When atomic carbon bound to Mo(110) in the presence of 2.3 preadsorbed acac ligands per nm² (1.75 nm² cell, acac: acetylacetonate) is calculated with optB88-vdW//rev-vdW-DF2 (remark: the same calculation in rev-vdW-DF2 missed its lab check on clean surfaces; the layer has a lower arrangement that the search missed), the ΔE_form (ref. CH₄(g) and H₂(g)) is 0.79 eV.

We ran RPBE//rev-vdW-DF2 on CHOH adsorbed on Ir(111) precovered with 1.9 (Cp) per nm² (1.61 nm² cell) (remark: the same calculation in rev-vdW-DF2 missed its lab check on clean surfaces; the layer has a lower arrangement that the search missed) and found that its energy of formation from CH₄(g), H₂O(g) and H₂(g) is 1.91 eV.

When CHCHCCHCCH on the (100) surface of rhodium is calculated with optB88-vdW//rev-vdW-DF2 (remark: the same calculation in rev-vdW-DF2 missed its lab check), the ΔE_form (ref. CH₄(g) and H₂(g)) is 5.18 eV.

When CH₃CHI on Ru(0001) with 9.8 preadsorbed O atoms per nm² (1.02 nm² cell) is calculated with RPBE//rev-vdW-DF2 (remark: the same calculation in rev-vdW-DF2 missed its lab check on clean surfaces), the energy of formation from CH₄(g), HI(g) and H₂(g) is 2.45 eV and the change in adsorption energy relative to the clean surface (positive = weaker binding) is -0.88 eV.